{"formula": "Cr2RbSbTe2", "sg": "P-6m2", "xc": "r²SCAN+rVV10", "magnetic moment [μB per atom]": 0.0}
{"formula": "Ta2I7Br", "sg": "Cm", "xc": "r²SCAN+rVV10", "magnetic moment [μB per atom]": 0.0}
{"formula": "As2NaNi2", "sg": "I4/mmm", "xc": "DFT (r2SCAN)", "magnetic moment [μB per atom]": 0.0}
{"formula": "potassium tetrafluorogallate (KGaF4)", "sg": "P-6", "xc": "DFT (r2SCAN)", "magnetic moment [μB per atom]": 0.0}
{"formula": "Ba8Ni2Cd7", "sg": "I4/mmm", "xc": "DFT (r2SCAN)", "magnetic moment [μB per atom]": 0.0}
{"formula": "Rb2Ba2V3F12", "sg": "R-3m", "xc": "r²SCAN+U", "remark": "the magnetic order is undecided", "magnetic moment [μB per atom]": 0.0}
{"formula": "HMnO4Sn", "sg": "Pc", "xc": "r²SCAN+rVV10", "remark": "the magnetic order is undecided", "magnetic moment [μB per atom]": 0.6}
{"formula": "BiO6Ra2Ta", "sg": "R3", "xc": "hybrid DFT (HSE06)", "magnetic moment [μB per atom]": 0.0}
{"formula": "F6FeKMn", "sg": "F-43m", "xc": "DFT (PBE)", "magnetic moment [μB per atom]": 0.0}
{"formula": "BaO4SnSr", "sg": "P4/nmm", "xc": "hybrid DFT (HSE06)", "magnetic moment [μB per atom]": 0.0}
{"formula": "BaS6Th", "sg": "Pm-3", "xc": "hybrid DFT (HSE06)", "magnetic moment [μB per atom]": 0.0}
{"formula": "Ba2CdSb2", "sg": "Cmc21", "xc": "r²SCAN+rVV10", "magnetic moment [μB per atom]": 0.0}
{"formula": "CoF6Mn2", "sg": "P-31m", "xc": "r²SCAN+U", "magnetic moment [μB per atom]": 0.8}
{"formula": "Fe2AlS4", "sg": "Fd-3m", "xc": "DFT (r2SCAN)", "remark": "the magnetic order is undecided", "magnetic moment [μB per atom]": 0.0}
{"formula": "AlH2SnTi6", "sg": "Fm-3m", "xc": "DFT (r2SCAN)", "remark": "the magnetic order is undecided", "magnetic moment [μB per atom]": 0.1}
{"formula": "Co2Se4Zn", "sg": "P-3m1", "xc": "DFT (r2SCAN)", "magnetic moment [μB per atom]": 0.0}
{"formula": "F5Li", "sg": "R3m", "xc": "DFT (PBE)", "magnetic moment [μB per atom]": 0.0}
{"formula": "O9Rb6Te2", "sg": "C2/c", "xc": "DFT (r2SCAN)", "magnetic moment [μB per atom]": 0.0}
{"formula": "cesium strontium fluoride (CsSrF3)", "sg": "Pnma", "xc": "r²SCAN+rVV10", "magnetic moment [μB per atom]": 0.0}
{"formula": "CaF6Mn2", "sg": "C2/m", "xc": "DFT (r2SCAN)", "magnetic moment [μB per atom]": 0.0}
{"formula": "Cu2MgO4", "sg": "I41/a", "xc": "DFT (LDA)", "magnetic moment [μB per atom]": 0.0}
{"formula": "As2Co2K", "sg": "I4/mmm", "xc": "DFT (r2SCAN)", "magnetic moment [μB per atom]": 0.0}
{"formula": "Ba2F6Ni", "sg": "I4/mmm", "xc": "DFT (r2SCAN)", "magnetic moment [μB per atom]": 0.0}
{"formula": "Co3NaSe6", "sg": "P-31m", "xc": "DFT (PBEsol)", "magnetic moment [μB per atom]": 0.0}